Computed values

TiN(111), with a full layer of NH in the places of the next N, surface Ti atom (bonded to 3 N, and to 2 F of the adsorbate; 0.9 Å above the adsorbate-free surface's top heavy atom) beside reacted SF6 (split into F4S (with no bond to the surface) and 2 × F (on Ti)), coverage 1.08 per nm² | r²SCAN+rVV10 (remark: an idealized termination; other products may be lower) | shortest bond length Ti-N: 1.90 Å | longest bond length Ti-N: 2.04 Å | shortest bond length Ti-F (to the adsorbate): 1.83 Å | longest bond length Ti-F (to the adsorbate): 1.94 Å